Calculated properties

Nb₂RhCo₂ (space group P4/mbm), neutral Co vacancy defect (Vac_Co), 30-atom simulation cell / TM / density of states within about 0.4 eV of the Fermi level 0.912 states/eV per atom